Calculated properties

DFT (PBEsol) predicts that a (0 1 0) slab of Ti₂CSi (space group Pmc2₁) (14.1 Å film) has an average nearest-neighbor distance of 2.178 angstrom, a separation of the film's two opposite outermost atomic planes of 13.15 angstrom and a shortest interatomic distance d_min of 2.041 angstrom.
DFT (PBEsol) predicts that a (0 1 0) slab of Sc₂InGaN₄ (space group P2₁/m) (6.3 Å film) has an average nearest-neighbor distance of 2.009 angstrom, a separation of the film's two opposite outermost atomic planes of 5.212 angstrom and a shortest interatomic distance d_min of 1.881 angstrom.
DFT (PBEsol) predicts that a (1 0 0) slab of Ag₂CuSn (space group Pmn2₁) (9.2 Å film) has an average nearest-neighbor distance of 2.770 angstrom, a separation of the film's two opposite outermost atomic planes of 7.128 angstrom and a shortest interatomic distance d_min of 2.675 angstrom.
DFT (PBE) gives an ultrathin sheet of Pd₂TeSe₂S an average nearest-neighbor distance of 2.394 angstrom, a thickness between the outermost atoms of 1.801 angstrom, an a-axis lattice constant of 5.735 angstrom, a b of 5.920 angstrom, a mean nearest-neighbour (NN) distance of selenium for a coordination number of 3 of 2.462 angstrom and a mean nearest-neighbour (NN) distance of sulfur for a coordination number of 3 of 2.339 angstrom.
DFT (LDA) gives a (11-20) slab of CuPt-ordered In₂AsSb (6.6 Å film) an average nearest-neighbor distance of 2.648 angstrom, a separation of the film's two opposite outermost atomic planes of 5.127 angstrom and a shortest interatomic distance d_min of 2.584 angstrom.
DFT (r2SCAN) predicts that a (0 0 1) slab of rock-salt PbSe (15.6 Å film) has an average nearest-neighbor distance of 2.951 angstrom, a separation of the film's two opposite outermost atomic planes of 12.20 angstrom and a shortest interatomic distance d_min of 2.900 angstrom.
DFT (PBEsol) gives the (11-20) surface of Zn2SeTe (space group P3m1) (8.3 Å film) an average nearest-neighbor distance of 2.446 angstrom, a separation of the film's two opposite outermost atomic planes of 6.944 angstrom and a shortest interatomic distance d_min of 2.371 angstrom.
DFT (LDA) predicts that the (001) surface of SeS (space group P4/mmm) (11.0 Å film) has an average nearest-neighbor distance of 2.521 angstrom, a separation of the film's two opposite outermost atomic planes of 8.041 angstrom and a shortest interatomic distance d_min of 2.323 angstrom.